When BiGa4Au3Ba2 [P-4m2, No. 115] is calculated with r2SCAN, the reflectance (450 nm) is 54 %, the reflectance (550 nm) is 56 %, the reflectance (633 nm) is 57 % and the reflectance (650 nm) is 57 %.
When HfNiPtAl [F-43m] is calculated with r2SCAN, the reflectance (450 nm) is 41 %, the reflectance (550 nm) is 42 %, the reflectance (633 nm) is 33 % and the reflectance (650 nm) is 32 %.
We ran r2SCAN on Ga4InAg8 [C2/m, No. 12] and found that its reflectance (450 nm) is 73 %, its reflectance (550 nm) is 79 %, its reflectance (633 nm) is 80 % and its reflectance (650 nm) is 80 %.
We ran r2SCAN on AlGa4Zn3Ba2 [P-4m2, No. 115] and found that its reflectance (450 nm) is 56 %, its reflectance (550 nm) is 53 %, its reflectance (633 nm) is 53 % and its reflectance (650 nm) is 53 %.
We ran r2SCAN on Ga2Ni4ScLa [P-6m2, No. 187] and found that its reflectance (450 nm) is 49 %, its reflectance (550 nm) is 53 %, its reflectance (633 nm) is 49 % and its reflectance (650 nm) is 49 %.
When AlZn4Cu2 [Cmmm, No. 65] is calculated with r2SCAN, the reflectance (450 nm) is 73 %, the reflectance (550 nm) is 73 %, the reflectance (633 nm) is 73 % and the reflectance (650 nm) is 73 %.
When Al5Pt3Ca [Cmcm, No. 63] is calculated with r2SCAN, the reflectance (450 nm) is 42 %, the reflectance (550 nm) is 62 %, the reflectance (633 nm) is 70 % and the reflectance (650 nm) is 71 %.
When RuPdPt2 [P4/mmm] is calculated with r2SCAN, the reflectance (450 nm) is 73 %, the reflectance (550 nm) is 76 %, the reflectance (633 nm) is 78 % and the reflectance (650 nm) is 78 %.
We ran r2SCAN on HfPo [P6_3/mmc, No. 194] and found that its reflectance (450 nm) is 49 %, its reflectance (550 nm) is 54 %, its reflectance (633 nm) is 54 % and its reflectance (650 nm) is 54 %.
When CuPd4La2Sb3 [P-4m2, No. 115] is calculated with r2SCAN, the reflectance (450 nm) is 40 %, the reflectance (550 nm) is 47 %, the reflectance (633 nm) is 45 % and the reflectance (650 nm) is 45 %.
When RhMg2Ca [Cmcm, No. 63] is calculated with r2SCAN, the reflectance (450 nm) is 57 %, the reflectance (550 nm) is 61 %, the reflectance (633 nm) is 62 % and the reflectance (650 nm) is 63 %.
We ran r2SCAN on Zn10Cu2Sc [Fmmm, No. 69] and found that its reflectance (450 nm) is 59 %, its reflectance (550 nm) is 56 %, its reflectance (633 nm) is 59 % and its reflectance (650 nm) is 61 %.
We ran r2SCAN on Mg5Ag5Zn2 [R-3m] and found that its reflectance (450 nm) is 71 %, its reflectance (550 nm) is 61 %, its reflectance (633 nm) is 71 % and its reflectance (650 nm) is 75 %.
We ran r2SCAN on PdTh [Pnma, No. 62] and found that its reflectance (450 nm) is 43 %, its reflectance (550 nm) is 59 %, its reflectance (633 nm) is 63 % and its reflectance (650 nm) is 63 %.
We ran r2SCAN on SmPd3S4 [Pm-3n] and found that its reflectance (450 nm) is 38 %, its reflectance (550 nm) is 37 %, its reflectance (633 nm) is 44 % and its reflectance (650 nm) is 43 %.
When Ag3MgBa [P6_3/mmc, No. 194] is calculated with r2SCAN, the reflectance (450 nm) is 70 %, the reflectance (550 nm) is 68 %, the reflectance (633 nm) is 69 % and the reflectance (650 nm) is 69 %.